Formula, Case, Theory, Result
first transition state in the aqueous cleavage of the Al-O bond of Al(OH)2(H2O)-OSi(OH)3 (a cluster model of a silicate of Al) by HBr, "3 further explicit waters, etchant at 1 mol/L, its parts already together, a path on which the metal first binds the new group; at this point: Al-Br forms and 3 H transfers", B3LYP-D4/C-PCM, Al–O_LG distance (LG: leaving group) 1.891 angstrom; unsigned wavenumber of the imaginary mode 613 cm⁻¹; forming Al–Br bond distance 2.727 angstrom; bond angle between the attacking and departing groups 172 deg
second transition state in the aqueous cleavage of the Al-O bond of Al(OH)2(H2O)-OSi(OH)3 (a cluster model of a silicate of Al) by HF, "3 further explicit waters, etchant at 1 mol/L, a path on which the metal first binds the new group; at this point: H transfer", B3LYP-D4/C-PCM, Al–O_LG distance (LG: leaving group) 1.903 angstrom; unsigned wavenumber of the imaginary mode 514 cm⁻¹